1. Nb$_2$V$_2$C$_3$N [R-3m]: PET-MAD-S 1.6 (machine-learned potential) formation energy per atom -0.7 eV/atom
2. AlB2-type NbB$_2$ [P6/mmm], shear strain of +3% between the [11-20] and [0001] directions: PBEsol+DMFT maximum PM-phase persistent d-shell moment 0.076 μ_B, largest instantaneous d-electron local moment 1.678 μ_B, effective mass enhancement 1.060
3. B$_2$SbAs [Cm], uniaxially strained by +1% along [100]: LDA calculated lowest direct bandgap 0.585 eV
4. NbV$_2$Sn$_6$ intermetallic [C222]: optB88-vdW net spin moment 0.2 μB/atom
5. Mo2AuSe4 [Fd-3m]: PBEsol (remark: not the ground state) formation energy per atom -0.1 eV/atom
6. LiVOsSn intermetallic [F-43m], lattice parameters set to LiNbOsSn values: r2SCANh calculated lowest direct bandgap 1.425 eV
7. ordered SnSe$_{0.75}$Te$_{0.25}$ [Cmmm], under biaxial strain of +2.4% in the (010) plane: mBEEF energy relative to the unstrained structure 12.04 meV per atom, avg. in-plane stress (+ = tension) 2.889 GPa
8. CoNi2Al3 [P-3m1]: PBEsol calculated band gap 0.0 eV
9. Ge6S3Se2Te [Cm], +2.4% biaxial strain in the (001) plane, other dimensions held: PET-OMAD-S (machine-learned potential) energy relative to the unstrained structure 8.944 meV per atom, avg. in-plane stress (+ = tension) 2.588 GPa
10. V$_6$RuCo intermetallic [Pm-3], uniaxially strained by +1% along [001]: r2SCAN theoretical density 7.454 g/cm3, mean distance to the closest neighbouring atom 2.395 angstrom, d$_{min}$(Co–first shell) 2.610 angstrom, longest Co bond length in the first coordination shell 2.636 angstrom, average Poisson strain -0.236 %
11. calcium zinc oxide (CaZn$_7$O$_8$) [P3m1]: MACE-MPA-0+D3(BJ) (machine-learned potential) (remark: without LO-TO splitting) highest-frequency Γ mode without LO–TO splitting 522 1/cm
12. SrSn$_2$ intermetallic [C2/m]: PET-OMAD-S (machine-learned potential) volume per atom 32 Å³ per atom
13. ZnCN$_2$ [I-42d]: PBEsol static relative permittivity 7
14. Mg$_4$La$_2$PtLi intermetallic [Amm2]: PET-OMAD-S (machine-learned potential) modulus of rigidity (Hill average) 17.06 GPa, E$_{VRH}$ 45.19 GPa, Poisson's ratio (Voigt–Reuss–Hill average) 0.325, speed of sound (longitudinal, polycrystalline) 3.622 km/s, v$_t$ (polycrystal) 1.846 km/s, Debye temperature Θ$_D$ from the average sound velocity 213.7 K
15. nickel manganese antimonide (Ni$_5$Mn$_2$Sb) [I4/mmm]: HSE06 net spin moment 0.0 μB/atom
16. MnFe$_2$In$_3$ intermetallic [Cmmm]: PET-OMat-S (machine-learned potential) minimum optical phonon frequency ω$_{min}$ at the Γ point (imaginary modes negative) 90.73 1/cm